{"compound": "Sn3Ge2", "space_group": "P4/mbm", "system": "(100) surface, 12.0 Å film", "method": "DFT-r2SCAN", "density of states within about 0.2 eV of the Fermi level [states/eV per atom]": 0.380}
{"compound": "GeSi₂N₄", "space_group": "Cc, monoclinic", "system": "antimony-on-silicon substitution (site 2 of 2), 1 of 8 replaced", "method": "DFT-HSE06", "remark": "doubtful", "net spin moment of the cell [μB]": 0.996}